formula & space group & method & electrons per atom (filled shells, K 3p) & band centre from the valence band top (filled shells, K 3p) [eV] & electrons per atom (filled shells, As 4s) & band centre from the valence band top (filled shells, As 4s) [eV] & electrons per atom (filled shells, As 4p) & band centre from the valence band top (filled shells, As 4p) [eV] \\
\hline
Be2LiKAs2 & P-3m1 & DFT-r2SCAN & 6.0 & -14.58 & 1.3 & -10.44 & 4.0 & -2.25 \\